First-principles data

[r2SCAN ΔSCF on r2SCAN+rVV10 geometries] bare Mo(110) surface, surface Mo atom (bonded to H and 10 Mo; level with the adsorbate-free surface's top heavy atom; one of 3 alike) beside the adsorbed product of the step OMe* → H2C=O* + H* (earlier: OMe is adsorbed alone), coverage 0.89 per nm² (remark: the product may have lower forms): binding energy E_b of the molybdenum 3d5/2 level with respect to the Fermi energy after calibration to one experimental line = 227.73 eV, XPS chemical shift of Mo 3d5/2 from the substrate component = -0.17 eV, initial-state contribution to the Mo 3d5/2 core-level shift relative to the substrate peak = -0.03 eV, Mo 3d5/2 final-state shift vs. the substrate line = -0.14 eV